Simulation summary

Calculations on Ag<sub>Al</sub> in CuAu-ordered Ga<sub>0.5</sub>Al<sub>0.5</sub>As (atomically ordered alloy) with HSE yield an Ag–As nearest-neighbour bond length for charge +1 of 2.56 angstrom, a distance of the Ag atom from the lattice site, charge +1 of 0.03 angstrom, an Ag–As nearest-neighbour bond length for charge -2 of 2.52 angstrom and a distance of the Ag atom from the lattice site, charge -2 of 0.02 angstrom.

Calculations on Ag<sub>Ga</sub> in zincblende GaAs with DD-RSH-CAM yield an Ag–As nearest-neighbour bond length for charge 0 of 2.50 angstrom and a distance of the Ag atom from the lattice site, charge 0 of 0.02 angstrom.